Computed values

r²SCAN+rVV10 gives the band of the O-H stretch of weakly hydrogen-bonded OH bonded to Si (the higher in wavenumber of 2 such; one mode per cell) at the reacting site after the step Hf-O-H* + HfCl4 → Hf-O-HfCl3* + HCl (earlier: HfCl4 binds at O-H and loses Cl as HCl, then H2O replaces the grafted group's Cl with OH, releasing HCl (three times)) on hydroxylated α-cristobalite SiO2(101) (single silanols, 4.9 OH/nm²) (1.6 nm² cell) (remark: such values missed their lab check in r2SCAN+rVV10; the product may have lower forms; rough for a hydrogen-bonded group) a fundamental frequency in the Morse oscillator model of 3497 cm⁻¹.
r²SCAN+rVV10 predicts that the band of the antisymmetric N-H stretch of weakly hydrogen-bonded NH2 bonded to Si (one mode per cell) at the reacting site after the step N-H* + SiMe2(NMe2)2 → N-SiMe2(NMe2)* + HNMe2 on β-Si3N4(0001) with 6.0 NH2/nm² and 6.0 NH/nm² (1.5 nm² cell) (remark: such values missed their lab check in r2SCAN+rVV10; the product may have lower forms; rough for a hydrogen-bonded group) has a fundamental frequency in the Morse oscillator model of 3453 cm⁻¹.